When Ni12Pt3Zn (P4/mmm) is calculated with DFT-r2SCAN, the N_3d(E_F) of Ni in states/(eV·Ni atom) is 1.12, the N_5d(E_F) of Pt in states/(eV·Pt atom) is 0.51 and the N_3d(E_F) of Zn in states/(eV·Zn atom) is 0.011.
When PaNiAs (P-6m2) is calculated with DFT-r2SCAN, the ρλ along the worst axis is 333 ×10⁻¹⁶ Ω m².